Computed values

Formula & System & Functional & Result \\
\hline
ZrCl$_4$ on hydroxylated α-cristobalite SiO$_2$(101) with 4.9 Q3 silanols per nm² & non-dissociative adsorption, θ = 0.61 nm⁻² & r2SCAN+rVV10 & minimum Zr-O distance between adsorbate Zr and surface O 2.33 Å; length of the shortest O-H···Cl H-bond, measured from the surface H atom to the acceptor 2.18 Å; largest Zr-Cl bond length change upon adsorption 0.128 Å \\
Zr(NEtMe)4 adsorbed on hydroxylated α-Al2O3(0001), with 15.3 bridging OH per nm² & coverage 0.73 per nm², intact & r2SCAN+rVV10 & minimum Zr-O distance between adsorbate Zr and surface O 2.70 Å; length of the shortest O-H···N H-bond, measured from the surface H atom to the acceptor 1.86 Å; largest Zr-N bond length change upon adsorption 0.066 Å; largest C-N bond length change upon adsorption 0.015 Å; largest C-H bond length change upon adsorption -0.010 Å \\